monoclinic HfO$_2$ [#14], Al–vacancy complex (AlHf–VO), charge +2, spin 1/2, on the O site with 3 Hf at a mean 2.08 Å, about C1 symmetry, nucleus: Hf with 7 O at 2.03 to 2.25 Å, 4.69 Å from the atom with the most spin by PBEsol on HSE06 geometries (remark: the isotropic part lacks core polarization) => isotropic ¹⁷⁷Hf hyperfine coupling a 3.15 MHz, axial ¹⁷⁷Hf hyperfine coupling b (A∥ = a + 2b) 1.54 MHz